DFT results

crystal & symmetry & case & functional & result \\
\hline
B2 MgLa & Pm-3m & (110) surface, 11.2 Å film & GGA-PBE & average nearest-neighbour interatomic distance 3.380 Å; slab thickness d between the centres of the outermost atoms 8.395 Å; shortest interatomic distance 3.344 Å \\
rocksalt HfC & - & (001) face, 11.6 Å film & GGA-PBE & average nearest-neighbour interatomic distance 2.280 Å; slab thickness d between the centres of the outermost atoms 9.316 Å; shortest interatomic distance 2.228 Å \\
NaC & I4$_1$/acd & (110) face, 9.5 Å film & GGA-PBEsol & average nearest-neighbour interatomic distance 1.889 Å; slab thickness d between the centres of the outermost atoms 8.032 Å; shortest interatomic distance 1.260 Å \\
3R-MoTe$_2$ & R3m & sheet, 3 layers & rev-vdW-DF2 & average nearest-neighbour interatomic distance 2.737 Å; geometric thickness (center to center of the outermost atoms) 17.71 Å; average interlayer spacing 7.044 Å \\